Within LDA, polar orthorhombic (Pca21) Hf0.5Zr0.5O2 with Y on 6.25% of the cation sites and F on 3.12% of the anion sites (stress-free, one quasi-random Hf15Zr15Y2O62F2 cell, single domain, axis 1 the long one and 3 along the polarization as counted from fluorite) (remark: not checked against measurements) is found to have an elastic constant C11 of 402 GPa, an elastic constant C22 of 395 GPa, an elastic constant C33 of 380 GPa, an elastic constant C23 of 136 GPa, an elastic constant C13 of 130 GPa and an elastic constant C12 of 166 GPa.

V_O in amorphous In-Ga-Zn-O (In:Ga:Zn = 4:2:3 at. ratio) (averaged across samples) was studied in HSE06 (relaxed in HSE06) + transition-state theory with r²SCAN prefactors (remark: a learned potential made the glass; not checked against measurements), where its log10 of the defect's diffusivity in cm²/s (at 100 °C, Fermi level at the conduction band minimum, with trapping at charge 0) equals -19.9, its log10 of the defect's diffusivity in cm²/s (at 200 °C, Fermi level at the conduction band minimum, with trapping at charge 0) equals -15.8, its log10 of the defect's diffusivity in cm²/s (at 300 °C, Fermi level at the conduction band minimum, with trapping at charge 0) equals -13.2 and its log10 of the defect's diffusivity in cm²/s (at 400 °C, Fermi level at the conduction band minimum, with trapping at charge 0) equals -11.4.

A Cl atom (bonded to 3 Mo of the surface) of the adsorbed product of the step BCl3 → BCl2* + Cl* on bare Mo(110) (coverage 0.89 per nm²) was studied in PBEsol ΔSCF on r²SCAN+rVV10 geometries (remark: its lab check passed, but had no case like this; the product may have lower forms), where its core-level Cl 2p3/2 binding energy (from the Fermi level, calibrated to one measured line) equals 199.47 eV.

Within HSE06 at r²SCAN's lattice, a pair made of a native oxygen interstitial and silicon substituting for hafnium in monoclinic hafnium oxide (charge -2, at a 3-fold site of O, C1 symmetry, local vibrational mode: the highest of 3, mainly a stretch of O-Si) (remark: its lab check passed, but had no case like this) is found to have a harmonic wavenumber of 976 cm-1.

Within transition-state theory on ωB97M-V//r²SCAN+rVV10, H2 adsorbed on a full inhibitor layer of pivalic acid (bound by tBuCOOH + OH* → C5H9O2* + H2O; 2.8 per nm²) on a-SiO2 (4.1 OH/nm²) (supercell area 1.45 nm², p_gas = 10 Pa) (remark: r2SCAN+rVV10 missed its lab check on layers' densities and losses; one patch of a glass that a learned potential made; the slab has a lower form) is found to have a log10 of the equilibrium fractional coverage by the intact molecule, ignoring reactions (250 °C) of -7.1.

Within PBEsol ΔSCF on r²SCAN+rVV10 geometries, a surface Ru atom (bonded to 9 Ru, and to C of the adsorbate; 1.1 Å below the adsorbate-free surface's top heavy atom) beside reacted W(CO)6 (split into C5O5W (on Ru) and CO (on Ru)) on Ru(0001) surface with a 1/4 ML p(2×2) oxygen adlayer in hcp hollow sites (adsorption density 0.99 nm⁻²) (remark: its lab check passed, but had no case like this; other products may be lower) is found to have a core-level Ru 3d5/2 binding energy (from the Fermi level, calibrated to one measured line) of 279.80 eV and a core-level Ru 3d5/2 binding-energy shift (relative to the substrate's own line) of -0.19 eV.

An In atom (with a share of the trapped electrons; neighbours O at 2.20, 2.22 and 2.22 Å; nearest metal In at 3.24 Å; 2.84 Å from the defect) at interstitial H (charge -1; as a hydroxyl; nearest metals Zn at 2.6 Å, In at 2.8 Å, In at 2.8 Å, Zn at 2.9 Å and Zn at 3.1 Å) in low-density amorphous InGaZnO4 (4.75 g/cm³) was studied in LAK ΔSCF on r²SCAN geometries (remark: not checked against measurements; a learned potential made the glass; it may ionize in a larger cell; metals trap two of the electrons, and in HSE06 such forms are almost never as stable as charge +1; without the cell's charged background, about 0.2 eV higher per unit of positive charge), where its core-level In 3d binding-energy shift (relative to its element's mean in the defect-free film) equals -1.47 eV.

A Ga atom (bonded to 4 O at 1.81 to 1.99 Å) in amorphous Ga-Zn oxide (Ga:Zn = 1:2) (defect-free, quenched sample 2) was studied in LAK on r²SCAN geometries (remark: such values missed their lab check; a learned potential made the glass), where its quadrupole coupling C_Q of ⁷¹Ga equals 27.9 MHz.